Compound & Space group & System & Functional & Result \\
\hline
BaClBr & P4/nmm & (100) surface, 9.9 Å film & PBE0@PBE & calculated minimum direct band gap 6.673 eV \\
LiCrS2 & C2/m & - & AM05 & calculated widest band gap in the vicinity of the Fermi level 0.741 eV; calculated E_gap (HOMO-LUMO) 0.741 eV \\